Crystal & Case & Method & Remark & Excess energy over the rutile end members, 0.5 TiO$_2$ + 0.5 GeO$_2$ [meV per formula unit] \\
\hline
rutile TiO$_2$/GeO$_2$ (101) superlattice & alternating 2 and 2 cation planes, zero stress & HSE06 on r2SCAN+rVV10 geometries & not checked against measurements & 62.6 \\